Formula, Space group, System, Functional, Remark, Result
Cu2HgSnTe4, I-42m, "Cr substituting for Hg, 1 in 4", DFT-HSE06, -, computed highest occupied to lowest unoccupied eigenvalue gap 0.000 eV; total spin magnetic moment of the cell 4 μ_B; highest spin magnetic moment among all atomic sites 4.040 μ_B
(100)-oriented orthorhombic UPb2 surface, Cmmm, film 4.5 angstroms in thickness, DFT (LDA), doubtful: it includes the strain energy of another functional's geometry, surface energy σ 0.76 J m⁻²
(010)-oriented orthorhombic Sc3RhGaAl2Sn2 surface, Amm2, film 6.0 angstroms in thickness, DFT-PBEsol, -, surface energy σ 1.20 J m⁻²
CsAsH, C2/m, "(010) surface, 11.3 Å film", DFT-HSE06, -, computed energy gap 0.90 eV
tetragonal CsK2OCl, P4/mbm, -, MACE-MPA-0+D3(BJ) (machine-learned potential), -, bulk modulus K 24 GPa
D019 WIr3, -, "substitutional indium impurity at the iridium site (In_Ir), 1 of 18 replaced", DFT (LDA), -, N(E) within ~0.4 eV of EF 0.616 states/eV per atom
trigonal RbCdInI6, P312, -, DFT-HSE06, -, formation energy -0.94 eV per atom
orthorhombic SrMgGe3, Cmcm, -, DFT-r2SCAN, -, volume per atom 23.5 A^3/atom